the reaction Ti(NH2)Cl* → TiCl* + NH2* on N/Ti-terminated TiN(100) by rev-vdW-DF2 → Ti-N distance in the transition state (breaking bond) 3.19 Å, magnitude of the transition state's imaginary frequency (rigid slab) 101 cm-1, net Bader charge on the adsorbate in the transition state -0.33 e, zero-point correction to the forward barrier -0.01 eV